Q: What does r2SCAN give for Ba2NiGa (Cmcm)?
A: The density ρ is 4.42 g/cc, the cohesive energy per atom is 3.12 eV/atom and the Fermi-level density of states is 0.793 per eV per atom.

Q: What does r2SCAN+rVV10 give for SnTl₄S₃ (I4cm, No. 108)?
A: The formation energy is -0.40 eV/atom.